DFT results

compound & symmetry & method & result \\
\hline
Ir2AuSi4 & R-3m & r²SCAN & nearest neighbours (Ir–Si) 2.41 Å; nearest neighbours (Ir–Au) 2.68 Å \\
Hf2V3Cr & R-3m & r²SCAN & nearest neighbours (V–Cr) 2.59 Å; nearest neighbours (Hf–V) 3.03 Å \\
AgBi2 & C2/m & r²SCAN+rVV10 & nearest neighbours (Ag–Bi) 2.98 Å \\
Au8GaSi2 & C2/m & r²SCAN & nearest neighbours (Au–Si) 2.51 Å; nearest neighbours (Au–Ga) 2.60 Å \\
BaPd & Cmcm & r²SCAN & nearest neighbours (Pd–Pd) 2.85 Å; nearest neighbours (Ba–Pd) 3.30 Å \\
Fr3OAt & P63/mmc & r²SCAN+rVV10 & nearest neighbours (Fr–O) 2.88 Å; nearest neighbours (Fr–At) 4.13 Å \\
La4ZnC & C2/c & r²SCAN & nearest neighbours (La–C) 2.50 Å; nearest neighbours (La–Zn) 3.05 Å \\
K3CuMg2F9 & C2/m & r²SCAN & nearest neighbours (Cu–F) 1.90 Å; nearest neighbours (Mg–F) 1.96 Å; nearest neighbours (K–F) 2.77 Å \\
Hf5CuSn3 & P63/mcm & r²SCAN & nearest neighbours (Hf–Cu) 2.66 Å; nearest neighbours (Hf–Hf) 2.90 Å; nearest neighbours (Hf–Sn) 2.93 Å \\
YZn11 & I41/amd & r²SCAN & nearest neighbours (Zn–Zn) 2.54 Å; nearest neighbours (Y–Zn) 3.21 Å \\
Zr5Co2In4 & Pbam & r²SCAN & nearest neighbours (Zr–Co) 2.63 Å; nearest neighbours (Co–In) 2.78 Å; nearest neighbours (Zr–In) 3.03 Å \\
Sr2Rh3Ga & R-3m & r²SCAN & nearest neighbours (Rh–Ga) 2.63 Å; nearest neighbours (Sr–Rh) 3.03 Å \\
Ca2Ni4AlSn3 & P-4m2 & r²SCAN & nearest neighbours (Ni–Al) 2.51 Å; nearest neighbours (Ni–Sn) 2.51 Å; nearest neighbours (Ca–Sn) 3.26 Å \\
KNa2AgCl4 & Cmcm & r²SCAN+rVV10 & nearest neighbours (Ag–Cl) 2.53 Å; nearest neighbours (Na–Cl) 2.74 Å; nearest neighbours (K–Cl) 3.07 Å \\
Sc3HfIr2 & Pmc21 & r²SCAN & nearest neighbours (Hf–Ir) 2.62 Å; nearest neighbours (Sc–Ir) 2.66 Å \\
NaEuPd2Sn4 & Amm2 & r²SCAN & nearest neighbours (Pd–Sn) 2.76 Å; nearest neighbours (Na–Pd) 3.04 Å; nearest neighbours (Eu–Pd) 3.08 Å \\